Computed values

CdHgS$_{4}$Zn$_{2}$ [P3m1]
functional: HSE06@PBE
computed band gap: 1.81 eV

C$_{8}$NbSi$_{7}$ [Cm]
functional: PBEsol
density of states within about 0.4 eV of the Fermi level: 0.183 states/eV per atom

AlGa$_{2}$N$_{3}$ [P3m1], -3% uniaxial strain parallel to [11$\bar{2}$0]
functional: PET-OMat-S (machine-learned potential)
volume: 11.2 Å³ per atom

AgCo [Pm$\bar{3}$m]
functional: r²SCAN
density of states within about 0.2 eV of the Fermi level: 1.140 states/eV per atom
mean Fermi velocity: 2.998 10⁵ m/s
spin polarisation near the Fermi level: -73.24 %
largest spin moment on one atom: 2.032 μB